First-principles data

Ca2GaReO6 (P21/c) by r2SCAN => maximum magnetic moment on an individual atom 0.91 μ_B, net magnetization 0.21 T, spin polarization ratio at the Fermi energy (absolute value) 100 %, magnetic energy difference ΔE = E$_{other}$ − E$_{FM}$ (lowest-energy other order) 11 meV per magnetic atom
CaO$_6$Sr$_2$W (P2$_1$/c) by r2SCAN+U => formation energy per atom -3.06 eV/atom
Ho2Sn2O7 (Fd-3m) by r2SCAN => atomic volume 12.6 A^3/atom
pyrochlore In$_2$O$_7$Pt$_2$ (331) surface by r2SCAN (remark: may be polar) => surface formation energy 1.98 J/m^2
Ba$_2$MoO$_6$Sr (C2/m) by r2SCAN => bulk modulus B$_0$ 112 GPa
ScZrN2 (P4/mmm), (110) surface by the study of adsorption in HSE06 (starting from r2SCAN's structures) => adsorption energy E$_{ads}$ of H at the HSE06 level 0.01 eV, adsorption energy E$_{ads}$ of Cl at the HSE06 level -2.06 eV, E$_{ads}$(H) − E$_{ads}$(Cl) (HSE06) 2.07 eV
Cl$_6$Cs$_2$GdNa double perovskite by r2SCAN (remark: the magnetic order is undecided) => maximum magnetic moment on an individual atom 6.94 μ_B, net magnetization 0.26 T, magnetic energy difference ΔE = E$_{other}$ − E$_{FM}$ (lowest-energy other order) 0.0 meV per magnetic atom
AsAuTe (C2/m) by r2SCAN+rVV10 => formation energy per atom 0.10 eV/atom
In$_{15}$IrS$_8$Se$_{16}$ (Cm) by r2SCAN+rVV10 => shear modulus G 8 GPa, elastic modulus (E) 21 GPa
BeMg$_{26}$Se$_{27}$ (Fm$\bar{3}$m) by B3LYP => calculated E$_{gap}$ 2.97 eV
NbOsSi (Pnma) by r2SCAN => magnetization M 0.00 μB/atom
Mn4Fe2Ga3 (P-3m1) by r2SCAN => minimum site-exchange energy of two unlike atoms -0.29 eV